Calculated properties

compound	case	theory	work function [eV]
S6 Ti1 W1 Zr1	2D slab	r2SCAN	5.62